Calculated properties

When Mg$_{2}$VN$_{3}$ (space group Cmc2$_{1}$) is calculated with r²SCAN, the longitudinal sound velocity along the fastest direction is 8.79 km s⁻¹.